Simulation summary

According to DFT (r2SCAN), Sc₂PN(213̄0) in P6₃/mmc, No. 194 has a work function of 3.9 eV.
At the DFT (r2SCAN) level, La₅NSe₄(103) in P1̄, No. 2 shows a work function of 2.2 eV.
According to r2SCAN+rVV10, GaRbC₉Te₂(001) in C2/m, No. 12 has a work function of 4.5 eV.
According to DFT (r2SCAN), the (001) surface of CaRhSi (calcium rhodium silicide) in P4/nmm, No. 129 has a work function of 2.4 eV.
According to DFT (r2SCAN), the (213) surface of TlSe2 in I4/mcm has a work function of 5.0 eV.
According to DFT (r2SCAN), the (101̄) surface of Zr₆N₅ (zirconium nitride) in C2/m, No. 12 has a work function of 2.7 eV.
As measured, TiO (phase not stated) has a work function of 4.7 eV (photoemission spectroscopy). At the DFT (r2SCAN) level, ε-TiO(101̄1) shows a work function of 3.5 eV.
According to DFT (r2SCAN), the (210) surface of MgHfIr₂ intermetallic in Fm3̄m, No. 225 has a work function of 3.9 eV.
According to DFT (r2SCAN), the (102) surface of TiWMn2Fe2Si2 in I-42d (no spin) has a work function of 4.6 eV.
According to DFT (r2SCAN), the (01-12) surface of Pd12Ag6Tl in R-3 has a work function of 4.6 eV.
According to DFT-PBEsol, the (203) surface of Lu₄Hf₆Ga₂N₅ (lutetium hafnium gallium nitride) in C2/m, No. 12 has a work function of 3.5 eV.
At the DFT (r2SCAN) level, the (100) surface of Sc₂CuSi₂ (scandium copper silicide) in P4/mbm, No. 127 shows a work function of 3.9 eV.
At the DFT (r2SCAN) level, the (121) surface of MnFe2B in Pnma shows a work function of 4.4 eV.
At the DFT (r2SCAN) level, the (010) surface of Li9Mg8Ni2 in Cmmm (no spin) shows a work function of 3.0 eV.
At the DFT (r2SCAN) level, Ta₂Hf₃Si₃N(101̄1) in P6₃/mcm, No. 193 shows a work function of 3.7 eV.
According to DFT (r2SCAN), the (221) surface of ZrGaAl2 in P4/mmm has a work function of 4.1 eV.